Computed values

According to DFT (r2SCAN), Ga at the Σ5 (310)[001] symmetric tilt grain boundary in bcc Mo (one solute atom per 0.78 nm²) (remark: not checked against measurements) has a free-surface segregation energy, ΔE_seg^FS, relative to substitutional solute in bulk Mo, for the lowest-energy site on either fracture surface (negative = segregation favored) of -1.81 eV.
According to DFT (r2SCAN), Sn segregant at the N-terminated Mo(110)/TiN(111) coincidence interface (A = 0.98 nm² per solute, coincidence lattice of 14:13 surface meshes, azimuthal rotation 0.8°, TiN strained by 0.2% and -2.7%) (remark: not checked against measurements; an idealized interface, with no sites tried inside the TiN; the fracture surfaces are metastable) has a free-surface segregation energy, solute on the TiN fracture surface, referenced to a substitutional site in bulk molybdenum (negative if bound) of -2.80 eV.
According to DFT (r2SCAN), Co at the coincidence boundary between Mo (110) and Ti (0001) (areal solute density 1/1.05 nm⁻², commensurate 15:14 surface cells, θ = 0.4°, ε(Ti) = 1.4%, -0.6%) (remark: not checked against measurements; an idealized interface, with no sites tried inside the Ti; the partner has distorted; the host has moments that may be an artifact) has a surface segregation energy E_seg^surf relative to substitution in bulk Mo, solute on the Mo fracture surface (negative if bound) of -0.47 eV.